First-principles data

Si0.5Ge0.5(100)-(2×1), with one Cl on each dimer atom, etch step (*Si)2GeCl2 + HCl(g) → (*Si)GeCl3 + *SiH (HCl breaking the Ge-Si back bond; once the site has reacted with 1 HCl), at the Ge that starts bonded to Cl at 2.17, Cl at 2.19, Si at 2.41 and Si at 2.43 Å, whose 2.43 Å bond breaks, 1.22 nm² cell / r2SCAN+rVV10 (remark: not checked against measurements; includes the strain of a crowded layer; one random arrangement of the alloy) / energy change on adsorption of the intact reactant (negative if bound): -0.21 eV / ΔE (separated reactants → product): -0.43 eV
α-gallium nitride, manganese-for-gallium substitution adjacent to a gallium vacancy, charge -3, spin 2, about Cs symmetry, nucleus: N with 1 Mn at 1.83 Å and 2 Ga at 1.87 Å, 1.83 Å from the atom with the most spin / PBEsol on HSE06 geometries (remark: may be spin-contaminated) / isotropic part of the nitrogen-14 hyperfine tensor: 1.49 MHz / ¹⁴N anisotropic hyperfine constant b (A∥ = a + 2b): -2.65 MHz / quadrupolar coupling constant C_Q for nitrogen-14: -1.43 MHz / Voronoi atomic spin population ρ: -0.051 electrons
wurtzite AlN with Si on 8.33% of the cation sites and C on 8.33% of the anion sites, stress-free, one quasi-random Al44Si4C4N44 cell, uniform polarization reversal through the layered hexagonal structure / r2SCAN+rVV10 / V‡ per cation site: 19.49 Å3 / c/a ratio at the transition state: 1.284 / calculated band gap (at the transition state): 3.72 eV
beta-Ga2O3 (space group C2/m), Li on Ga's site next to Ti on Ga's site, charge +2, spin 3/2, on the Ga site with 4 O at a mean 1.84 Å and the Ga site with 6 O at a mean 2.00 Å, about Cs symmetry, nucleus: Ga with 6 O at 1.93 to 2.05 Å, 2.03 Å from the atom with the most spin, mean of 2 alike / DD-PBE0 on HSE06 geometries (remark: the ground state is unsure; the isotropic part lacks core polarization) / Fermi contact term for ⁶⁹Ga: -20.6 MHz / dipolar hyperfine coupling T(⁶⁹Ga) (A∥ = A_iso + 2T): -0.24 MHz
initially clean Al(100) with 3.1 O atoms added per nm², recoil ejection of O from the surface, single trajectory, topmost O bonded to 3 Al atoms of the slab and given 10.07 eV of kinetic energy along the outward normal, 1.27 nm² supercell, T = 0 K / r2SCAN molecular dynamics / ΔE_pot at 4.98 fs: 1.15 eV / ΔE_pot at 10.54 fs: 3.60 eV / ΔE_pot at 16.14 fs: 5.45 eV / ΔE_pot at 24.48 fs: 6.56 eV / ΔE_pot at 34.44 fs: 7.19 eV / ΔE_pot at 44.01 fs: 7.63 eV
reaction Al(Me-amd)I2* → AlI2* + Me-amd* on Al/Cu-terminated θ-CuAl2(101), Me-amd: N,N'-dimethylacetamidinate / harmonic transition-state theory on optB88-vdW//rev-vdW-DF2 (remark: the same calculation in rev-vdW-DF2 missed its lab check on barriers; a lower minimum than the products' lies just after the saddle) / log10 of the reverse rate constant in s⁻¹ at 300 °C, per site at unit coverages: 13.1
cassiterite (tin dioxide), tantalum-for-tin substitution, most stable configuration of each charge state / HSE06 hybrid DFT (remark: not checked against measurements) / V_rel (q = +1, E_F = VBM): -2.3 Å3 / relaxation volume of the defect with charge +1, electron chemical potential at the CBM: 6.5 Å3 / gradient of formation energy against tensile biaxial strain, (001) plane, charge +1, p-type limit (E_F at VBM): 31 meV/% / strain coefficient of the formation energy for uniaxial stress along [100], tension positive, charge state q = +1, E_F = VBM: 7 meV/%
amorphous InGaZnO_x (In/Ga/Zn molar ratio 1/2/1), O atom (neighbours Ga at 1.85 Å (which has 4 O), Ga at 2.03 Å (5 O), In at 2.21 Å (4 O); 3.55 Å from the defect) at an O vacancy with one H 3.4 Å away (charge 0; as H on metal; the missing O was bonded to 1 In, 2 Ga and 1 Zn; the metals nearest to the vacant site are In at 1.8 Å, Zn at 2.0 Å, Ga at 2.5 Å, Ga at 3.2 Å and Ga at 3.3 Å) / r2SCAN meta-GGA (remark: not checked against measurements; a learned potential made the glass; this form is never the stable one in HSE06) / oxygen-17 isotropic hyperfine coupling (HFC): -31.9 MHz / smallest-magnitude principal value of the ¹⁷O hyperfine tensor: -21.1 MHz / ¹⁷O hyperfine principal value (intermediate in magnitude): -21.2 MHz / largest-magnitude ¹⁷O A-tensor principal component: -53.5 MHz
H-containing amorphous SiBCN (8 at.% H, simulated as Si₂₈B₂₄N₅₄C₈H₁₀), reaction B-N + HBr → B-Br + H-N of one molecule with one B-N bond, single site chosen for low TS energy: bond length 1.46 Å, attacked B bound to 2 N and 1 C, leaving N bound to 1 B and 2 Si at 109° and 114° to the reacting bond / PBE0-D3(BJ) on r2SCAN+rVV10 geometries (remark: the glass is a bond-switching model; this glass's gap and easiest reactions may be those of defects) / calculated band gap at Γ of the host cell before the molecule is added: 4.09 eV
reaction Co(CO)₃(NO)* → Co(CO)₃* + NO* on Co/Si-terminated CoSi(100) precovered with 5.1 CH₃ per nm², in-plane cell area 1.17 nm² / harmonic transition-state theory on r2SCAN+rVV10//rev-vdW-DF2 (remark: the same calculation in rev-vdW-DF2 missed its lab check on clean surfaces' barriers; the barrier may be too high, as the path starts above the reactants' lowest state; the saddle has no imaginary mode on a rigid slab; the surface itself rearranges; the layer rearranges into a higher form than its reference, and a lower one may exist; any barrier to entering the layer is left out; the slab's lower magnetic state isn't used; may be too fast, as any rise to the separated fragments isn't counted; further bonds break past the saddle) / log10 of the reactive sticking coefficient at 300 °C, neglecting site blocking by the layer: 0.0
pristine copper (111) substrate, adsorbed product of the step SiH2Cl* → SiH2* + Cl* (earlier: SiH2Cl2 dissociates at its bond to Cl), surface coverage 1.14 nm⁻² / r2SCAN on r2SCAN+rVV10 geometries (remark: the product may have lower forms) / surface work function in the presence of the adsorbate: 4.94 eV
Ga dangling bond with three N back-bonds where Ge replaces the Ga, near the SiO₂/Al₀.₂₅Ga₀.₇₅N interface on the polar faces, 0.5 Å from interface 1 on the Al₀.₂₅Ga₀.₇₅N side, metal-face Al₀.₂₅Ga₀.₇₅N(0001) in contact with SiO₂ / HISS (remark: one site in one model; the defect moves or rebonds away from this site; a hybrid's energy for a metal is a doubtful reference; not checked against measurements) / passivation reaction energy (negative if exothermic) exchanging atoms with Ge and α-Ga (Fermi level at mid-gap of Al0.25Ga0.75N): 1.08 eV
La_Mo substitutional defect in amorphous Mo₂C, sample mean, one value per site / r2SCAN meta-GGA (remark: a learned potential made the glass) / Bader effective charge of La, positive for electron loss: 0.89 e / Bader volume of La: 17.8 Å3 / m_La: 0 Bohr magnetons / separation of the lanthanum atom from its closest neighbor: 2.49 Å
tetragonal STO, osmium-for-titanium substitution, net magnetization 1 μB (q = +3), 2 μB (q = +2) / HSE06 hybrid DFT (remark: depends on the cell's size; may include a distortion of the host itself; such values missed their lab check) / reorganization energy in charge state +3, from the optimized geometry of charge state +2: 0.83 eV / Huang–Rhys S of the final charge state +3 after a vertical transition at the geometry of charge state +2: 16 / effective phonon energy at charge +3, +3/+2 configuration coordinate: 42 meV / reorganization energy in charge state +2, from the optimized geometry of charge state +3: 0.85 eV / Huang–Rhys S of the final charge state +2 after a vertical transition at the geometry of charge state +3: 16 / effective phonon energy at charge +2, +3/+2 configuration coordinate: 43 meV
aqueous conversion of [Ce(C2H5O7P2)(H2O)6] (dodecahedral, doublet, ligand bound by 2 phosphoryl O, protonated at alcohol O and phosphoryl O) to [Ce(C2H5O7P2)(H2O)7] (capped square antiprismatic, doublet, ligand bound by 2 phosphoryl O, protonated at alcohol O and phosphoryl O), balanced by liquid water; ligand, in any protonation state: 1-hydroxyethane-1,1-diphosphonate / ωB97M-V/SMD//B3LYP-D4 with no outer waters (remark: not checked against measurements) / ΔG⦵ at 25 °C: 15.7 kJ mol⁻¹
gaseous FeCl3, name: iron trichloride / binary-encounter-Bethe (BEB) theory on G0W0 levels//ωB97X-D3(BJ) (remark: not checked against measurements) / 100 eV total electron ionisation (EI) cross-section: 12.7 Å² / 200 eV total electron ionisation (EI) cross-section: 10.2 Å² / 500 eV total electron ionisation (EI) cross-section: 6.11 Å² / 1000 eV total electron ionisation (EI) cross-section: 3.75 Å²
pristine Ir(111) slab, band of the symmetric C-H stretch of CH2 bonded to C and Ir (mixed with the antisymmetric C-H stretch of CH3 bonded to C; one mode per cell) at the reacting site before the step Et* + H* → C2H6 (earlier: C2H6 dissociates at a bond to H), in-plane cell area of 1.0 nm² / DFT (PBEsol) (remark: such values missed their lab check in r2SCAN+rVV10) / ν̃_harm: 2943 1/cm
InGaZnO4 (space group P2/m), Ga on Zn's site next to Zn on Ga's site, with its cations ordered, net spin 1 μB at charge +1 and 0 μB at charge 0, in a metastable form at charge 0 / DD-r2SCAN (remark: such values missed their lab check) / reorganization energy in charge state +1, from the optimized geometry of charge state 0: 0.84 eV / Huang–Rhys S of the final charge state +1 after a vertical transition at the geometry of charge state 0: 26 / effective phonon energy at charge +1, +1/0 configuration coordinate: 26 meV / reorganization energy in charge state 0, from the optimized geometry of charge state +1: 1.23 eV / Huang–Rhys S of the final charge state 0 after a vertical transition at the geometry of charge state +1: 35 / effective phonon energy at charge 0, +1/0 configuration coordinate: 31 meV
wurtzite AlN (space group P63mc), W on Al's site, net spin 0 μB at charge +3 and 1 μB at charge +2 / DD-r2SCAN (remark: such barriers missed their lab check, and real ones can be far lower) / classical h⁺ capture barrier (CCD curve crossing, q_initial = +2): 0.42 eV / non-radiative hole-capture barrier by Marcus theory, starting from charge state +2: 0.40 eV
tetragonal (P42/nmc) ZrO2 with Sr on 3.12% of the cation sites, compensating vacancies on 1.56% of the O sites and uncompensated vacancies on 3.12% of the O sites, stress-free, one quasi-random Zr31SrO61 cell / HSE06 on r2SCAN+rVV10 geometries (remark: the same calculation in r2SCAN+rVV10 missed its lab check) / E − E_Pca2_1: 15.0 meV per formula unit
indium gallium oxide (amorphous, 1 In per 2 Ga), Ga atom (bonded to 4 O; 3.90 Å from the defect) at interstitial H (charge +1; as a hydroxyl; nearest metals Ga at 2.5 Å, Ga at 2.6 Å, Ga at 2.8 Å, Ga at 2.9 Å and In at 3.1 Å) / HSE06 on r2SCAN geometries (remark: such values missed their lab check; a learned potential made the glass; includes a lasting rearrangement of the glass) / ⁷¹Ga quadrupole coupling C_Q (eQV_zz/h): 19.6 MHz
β-ZrF₄(100) slab with one ZrF₄ unit added, ligand transfer F* + SiCl4 → Cl* + SiFCl3, which hands Cl to the added Zr atom (originally bonded to 6 F; already with 2 Cl in place of as many F), surface area of 1.54 nm² per cell / RPBE//r2SCAN+rVV10 (remark: r2SCAN+rVV10 missed its lab check on barriers; the product has a lower form) / overall energy barrier, desorption included (largest energy rise from any state to any later state): 1.92 eV
cubic diamond (carbon), substitutional palladium, charge +1, spin 1/2, about C3v symmetry, nucleus: C with 4 C at 1.54 to 1.57 Å, 2.55 Å from the atom with the most spin, mean of 6 alike / PBEsol on HSE06 geometries / isotropic ¹³C hyperfine coupling constant: 4.90 MHz / dipolar ¹³C hyperfine coupling constant T (A∥ = a_iso + 2T): 1.22 MHz / Voronoi atomic spin population ρ: 0.009 electrons
initially clean Au(100) after adsorption of 17.8 F atoms per nm², removal of one surface atom as AuF(g), surface area of 1.34 nm² per cell / rev-vdW-DF2//r2SCAN+rVV10 (remark: not checked against measurements; a rebuilt layer, which a real surface needn't reach; an upper bound) / removal energy of the most easily removed site found, with surface species providing any ligands: 2.55 eV
defect complex V_O + 2 H near the heterointerface of an amorphous SiO₂ film on amorphous InGaZnO₄, at a depth of 5.6 Å in amorphous SiO₂ from interface 2 / r2SCAN meta-GGA (remark: one site in one model; the passivant doesn't stay bonded at the defect; includes a wider rearrangement of the stack; an unsure charge correction; its depth differs with its charge; not checked against measurements) / binding energy of 2 H relative to free atoms (positive = bound), with the Fermi level at the valence band maximum of amorphous InGaZnO₄: 9.43 eV / total detachment energy of 2 H to free atoms, Fermi level at midgap of amorphous InGaZnO₄: 7.92 eV / total binding energy with respect to 2 isolated H atoms (positive = stable), Fermi level at the a-InGaZnO₄ conduction band edge: 6.11 eV
reaction Hf(CH3O)(MeCp)(CH3)* → Hf(CH3O)(MeCp)* + CH3* on Si-terminated HfSi(210) (axes b < c < a) / optB88-vdW//rev-vdW-DF2 (remark: this method puts whole depositions too far uphill) / ΔE_r (each adsorbed species calculated separately): 0.64 eV
alpha-quartz silica, gallium-for-silicon substitution adjacent to a tin-for-silicon substitution, charge 0, spin 1/2, about C1 symmetry, nucleus: O with 1 Ga at 1.98 Å and 1 Sn at 2.00 Å, with the most spin / PBEsol on HSE06 geometries / a_iso(¹⁷O): -15.8 MHz / axial component of the ¹⁷O hyperfine tensor, (A∥ − A_iso)/2: -88.4 MHz / ¹⁷O C_Q: -6.98 MHz / Voronoi atomic spin population ρ: 0.617 electrons
amorphous InGaZnO_x (In/Ga/Zn molar ratio 1/3/2), O atom (bonded to 3 Ga; 3.76 Å from the defect) at interstitial H (charge +1; as a hydroxyl; nearest metals Ga at 2.4 Å, Zn at 2.6 Å, Ga at 2.7 Å, Ga at 2.9 Å and Zn at 3.0 Å) / HSE06 on r2SCAN geometries (remark: such values missed their lab check; a learned potential made the glass) / electric quadrupole coupling constant C_Q of the O-17 nucleus: 4.85 MHz
the aqueous cleavage of the Si-O bond of Si(OH)2-O in the ring Si(OH)2O(SiH2O) (a cluster model of strained SiO2) by water (helped by NH3), 3 further explicit waters, etchant at 1 mol/L, associative path / r2SCAN-D4/SMD//B3LYP-D4 (remark: this method missed its lab check; the change with temperature is unreliable) / common logarithm of the transition-state theory (TST) rate per bond per second in 1 molar etchant at 80 °C: 9.0
silicon-I, substitutional tin adjacent to substitutional tellurium, most stable configuration of each charge state / r2SCAN meta-GGA / V_rel (q = +2, E_F = VBM): 25.3 Å3 / relaxation volume of the defect with charge +2, electron chemical potential at the CBM: 19.7 Å3 / gradient of formation energy against tensile biaxial strain, (001) plane, charge +2, p-type limit (E_F at VBM): -194 meV/% / strain sensitivity of the defect formation energy under [110] uniaxial tensile stress, signed minimum over orientations (q = +2, Fermi level at VBM): -96 meV/% / maximum strain derivative of the defect formation energy over orientations, uniaxial tension along [110], charge state +2, Fermi level at the VBM: -86 meV/%
(0001) face of beta-Si₃N₄ bearing 6.0 NH₂ and 6.0 NH species per square nanometre, N atom (in C2H10N3Si; bonded to H, N and Si) of the adsorbed product of the step N-SiH(NMe2)2* + N2H4 → N-SiH(NMe2)(NHNH2)* + HNMe2 (earlier: SiH(NMe2)3 binds at N-H and loses NMe2 as HNMe2), surface coverage 0.67 nm⁻² / r2SCAN ΔSCF on r2SCAN+rVV10 geometries (remark: its lab check passed, but had no case like this; the product may have lower forms) / N 1s core-level binding energy (CLBE, from the surface's pre-adsorption vacuum level, aligned to one measured peak): 403.21 eV / N 1s CLS relative to the substrate component: 2.79 eV / initial-state term of ΔE_B(N 1s) relative to the substrate line: 1.78 eV / final-state (screening) contribution to the N 1s binding energy shift from the substrate line: 1.01 eV
4H-silicon carbide, vanadium-for-silicon substitution adjacent to a carbon vacancy, C(h) and Si(h) sites, total moment 0 μB at q = -1 and 1 μB at q = -2, metastable geometry at q = -2 / DD-r2SCAN (remark: such values missed their lab check) / reorganization energy in charge state -1, from the optimized geometry of charge state -2: 0.32 eV / Huang–Rhys S of the final charge state -1 after a vertical transition at the geometry of charge state -2: 4.8 / effective phonon energy at charge -1, -1/-2 configuration coordinate: 57 meV / reorganization energy in charge state -2, from the optimized geometry of charge state -1: 0.30 eV / Huang–Rhys S of the final charge state -2 after a vertical transition at the geometry of charge state -1: 4.7 / effective phonon energy at charge -2, -1/-2 configuration coordinate: 54 meV